{"formula": "Ge6 Mn6 Ti1", "sg": "P6/mmm", "xc": "r2SCAN", "volumetric mass density [g cm⁻³]": 7.47, "E_compound − E_competing phases [meV/atom]": 31, "cohesive energy E_c [eV per atom]": 3.86, "total DOS at the Fermi energy [per eV per atom]": 0.30}
{"formula": "Pb15 Sb1 Se16", "sg": "Im-3m", "xc": "r2SCAN+rVV10", "bulk modulus B [GPa]": 55}
{"formula": "Ba2 Bi1 Dy1 O6", "sg": "C2/m", "xc": "r2SCAN", "remark": "4f levels left out", "theoretical energy gap [eV]": 2.62}
{"formula": "Cd8 Cu16 S7 Se24 Si8 Te1", "sg": "Cm", "xc": "r2SCANh", "net spin moment [Bohr magnetons per atom]": 0.00}
{"formula": "Cr3 Si4", "sg": "I4/mmm", "xc": "r2SCAN", "bulk modulus B [GPa]": 222}
{"formula": "Li2 Ni1 O4 Sn1", "sg": "P2/m", "xc": "r2SCAN+U", "mean atomic volume [Å³ per atom]": 9.8}
{"formula": "Mg1 Te2 Zn1", "sg": "P-4m2", "case": "neutral zinc vacancy, Zn-rich", "xc": "r2SCAN", "defect formation enthalpy ΔH_f [eV]": 3.18}
{"formula": "Ni3 Rh3 Ta2", "sg": "Pmmm", "xc": "r2SCAN", "formation energy from the elements [eV per atom]": -0.50}
{"formula": "Na4 O5 W1(001) slab", "sg": "P-1", "xc": "r2SCAN", "E_surf [J/m²]": 0.64}
{"formula": "YPt2B", "sg": "P6222", "xc": "r2SCAN", "formation energy from the elements [eV per atom]": -1.10}
{"formula": "perovskite TbTiO3", "xc": "r2SCAN", "mean atomic volume [Å³ per atom]": 11.6}
{"formula": "Ba1 O3 Zn2", "sg": "Cmc21", "xc": "a search for surface states (r2SCAN)", "remark": "may differ on a face or cut of like energy", "surface band gap (semilocal DFT) [eV]": 2.38}
{"formula": "La2ReO5", "sg": "I4/m", "case": "(101) surface", "xc": "the study of adsorption in HSE06+D4 (starting from r2SCAN's structures)", "energy change on hydrogen adsorption using the HSE06 hybrid functional with Grimme's D4 dispersion [eV]": -0.285}
{"formula": "HoPdIn", "sg": "P-62m", "case": "(10-11) surface", "xc": "r2SCAN", "E_surf [J/m²]": 1.27}
{"formula": "Cd1 Ge1 Te4 Tl2", "sg": "I-42m", "xc": "HSE06", "formation energy from the elements [eV per atom]": -0.34}
{"formula": "Al1 N1 O1 Zn1", "sg": "Pmc21", "xc": "TASK", "theoretical energy difference ΔE_g between the smallest direct and fundamental band gaps in TASK [eV]": 0.41}
{"formula": "CuRh2O4", "sg": "I41/amd", "xc": "HSE06", "formation energy from the elements [eV per atom]": -0.85}
{"formula": "Mo2 O6 W1", "sg": "P42/mnm", "xc": "r2SCAN", "volumetric mass density [g cm⁻³]": 7.83, "E_compound − E_competing phases [meV/atom]": 61, "cohesive energy E_c [eV per atom]": 6.08}
{"formula": "Mg1 N4 Zr3", "sg": "I4/mmm", "xc": "r2SCAN", "formation energy from the elements [eV per atom]": -1.80}
{"formula": "Bi2 Mn1 Zr6", "sg": "P-62m", "xc": "a learned potential, on slabs that it relaxed and DFT didn't", "mean surface energy γ of the equilibrium morphology (slabs relaxed by ML force field, not by DFT) [J/m²]": 1.561, "Wulff area fraction of the main facet family from slabs relaxed with a machine-learning potential but not with DFT [%]": 37, "flatness of the equilibrium crystal shape from slabs relaxed with a machine-learning potential rather than DFT": 1, "elongation of the equilibrium crystal shape from slabs relaxed with a machine-learned potential rather than DFT": 1.16, "equilibrium morphology sphericity (slabs optimised by ML potential, not by DFT)": 0.96}
{"formula": "Ag1 Cl6 Cs2 Sc1", "sg": "Fm-3m", "xc": "r2SCAN+rVV10", "mean atomic volume [Å³ per atom]": 27.9}
{"formula": "Au5 Pd2 Zn1", "sg": "P4mm", "xc": "r2SCAN", "remark": "with spin-orbit coupling", "E_compound − E_competing phases [meV/atom]": 31}
{"formula": "Ni3 Rh1 Y2", "sg": "R-3m", "xc": "r2SCAN", "net spin moment [Bohr magnetons per atom]": 0.00}
{"formula": "Hf1 N4 Zr2", "sg": "Cmcm", "xc": "r2SCAN+rVV10", "net spin moment [Bohr magnetons per atom]": 0.00}